DFT results

gamma-CuBr (space group F-43m) | r2SCAN+rVV10 | shear modulus: 11 GPa | elastic modulus (E): 30 GPa
hexagonal TiW₄C₅ (space group P6₃/mmc) | r2SCAN | shear modulus: 276 GPa | elastic modulus (E): 664 GPa